First-principles data

| crystal | space group | method | result | experiment |
|---|---|---|---|---|
| divanadium pentasulfide | C2/m | DFT (PBEsol) | crystal density 3.52 g/cm3; electronic density of states at the Fermi level N(E_F) 0.56 per eV per atom | V2S5 (phase not stated): density = 3 g/cm³ (288 to 298 K) |
| TlGaO3 | P6_3/mmc | DFT (r2SCAN) | crystal density 8.72 g/cm3; signed distance to the hull of all other phases (positive above) 30 meV atom⁻¹; cohesive energy 4.09 eV atom⁻¹ | - |
| Cs2BeF4 | Pnma | DFT (r2SCAN) | crystal density 4.36 g/cm3; signed distance to the hull of all other phases (positive above) -39 meV atom⁻¹; cohesive energy 4.55 eV atom⁻¹ | - |
| C1b MnPtSn | - | r2SCAN+rVV10 | crystal density 10.38 g/cm3; signed distance to the hull of all other phases (positive above) -33 meV atom⁻¹; cohesive energy 4.89 eV atom⁻¹; electronic density of states at the Fermi level N(E_F) 0.56 per eV per atom | - |
| Li2PdPb | F-43m | DFT (r2SCAN) | crystal density 8.02 g/cm3; signed distance to the hull of all other phases (positive above) -25 meV atom⁻¹; cohesive energy 2.98 eV atom⁻¹; electronic density of states at the Fermi level N(E_F) 0.33 per eV per atom | - |
| TaSeS | P3m1 | vdW-DF-cx | crystal density 8.10 g/cm3; electronic density of states at the Fermi level N(E_F) 0.51 per eV per atom | - |
| SrSn2Bi2 | P-3m1 | DFT (r2SCAN) | crystal density 6.68 g/cm3; signed distance to the hull of all other phases (positive above) 119 meV atom⁻¹; cohesive energy 2.88 eV atom⁻¹; electronic density of states at the Fermi level N(E_F) 0.06 per eV per atom | - |
| ferroelectric LN | R3c | DFT (r2SCAN) | crystal density 4.64 g/cm3; signed distance to the hull of all other phases (positive above) -27 meV atom⁻¹; cohesive energy 6.10 eV atom⁻¹ | density = 4.7 g/cm³ (single crystal, Li-deficient) |